DFT results

We ran HSE06 on an O interstitial adjacent to an Y dopant on a La site in hexagonal La2O3 [P-3m1, #164] (ground-state structure at each charge state q) (remark: not checked against measurements) and found that its (2+/0) transition level above the valence band is 1.07 eV, its pressure dependence of the (+2/0) level above E_V, d(E_T − E_V)/dP is -27 meV/GPa and its rate of change with pressure of E_C − E_T for the (+2/0) level is 33 meV/GPa.
We ran r2SCAN on a Ga vacancy in GaSb (spin state with total moment 1 μB for defect charge -2 and 0 μB for defect charge -3) (remark: depends on the cell's size; this method missed its lab check) and found that its (2-/3-) triple acceptor level above the valence band is 0.36 eV and its (2-/3-) triple acceptor level below the conduction band is 0.07 eV.